Simulation summary

CdZn3O4 (P-4m2), on the lattice of MgZn3O4 by r2SCAN -> average nearest-neighbor distance ⟨dNN⟩ 1.951 Å, mean bond length between the Cd site and its 4 nearest neighbours 2.135 Å
InAlSb2 (P-4m2), +2% biaxial strain in the (001) plane, other dimensions held by r2SCAN -> average nearest-neighbor distance ⟨dNN⟩ 2.764 Å, shortest center-to-vertex distance in the Al coordination polyhedron 2.734 Å, distance from aluminum to the furthest atom in its first coordination sphere 2.734 Å